Formula  Symmetry  Theory  Remark  Result
rhombohedral Zn$_{3}$MgSTe$_{3}$  R3m, rhombohedral  PBEsol  doubtful  static dielectric constant ε$_{0}$ 11.3
tetragonal NiTa$_{3}$W$_{2}$  P4/mmm, tetragonal  WC  -  N(E) within ~0.2 eV of E$_{F}$ 0.955 states/eV per atom